Simulation summary

formula  system  method  remark  result
reaction of the SiO2 model cluster Si(OSiH3)(OH)2-OSiH3 with HF2⁻ and NH4⁺ in water that breaks the Si–O bond  3 additional explicit water molecules, 1 M preassociated etchant, associative pathway  PBE0-D3(BJ)/SMD//B3LYP-D4  this method missed its lab check; the change with temperature is unreliable  lg(k/s⁻¹) per bond from Eyring theory at 80 °C and c(preassociated etchant) = 1 mol/L 2.6
gaseous TaCl3(OiPr)  name: trichloro(isopropoxo)tantalum  binary-encounter-Bethe (BEB) theory on Hartree-Fock orbitals with an ωB97M-V threshold  not checked against measurements; Hartree-Fock's electronic state may differ from DFT's  σ_ion (total, electron impact, 8 eV) 0.0945 Å²; σ_ion (total, electron impact, 10 eV) 0.337 Å²; σ_ion (total, electron impact, 12 eV) 0.547 Å²; σ_ion (total, electron impact, 15 eV) 2.12 Å²; σ_ion (total, electron impact, 20 eV) 7.08 Å²; σ_ion (total, electron impact, 30 eV) 14.2 Å²
amorphous InGaZnO4  Ga atom (bonded to 4 O; 3.88 Å from the defect) at an O vacancy holding one H (charge -1; as H on metal; the missing O was bonded to 3 In and 1 Zn; nearest metals Zn at 1.5 Å, Zn at 1.7 Å, Zn at 1.8 Å, Zn at 2.4 Å and Zn at 3.2 Å)  HSE06 on r2SCAN geometries  such values missed their lab check; a learned potential made the glass; metals trap two of the electrons, and in HSE06 such forms are almost never as stable as charge +1; includes a lasting rearrangement of the glass  nuclear quadrupole coupling constant C_Q of ⁷¹Ga -9.7 MHz
6.25 cat.% Gd + 3.12 cat.% Ce co-doped tetragonal ZrO2 (P42/nmc) with compensating O vacancies on 1.56% of O sites  fully relaxed Zr29Gd2CeO63 supercell, one special quasi-random structure  r2SCAN+rVV10  -  cell volume normalised by the number of cation sites 34.04 Å^3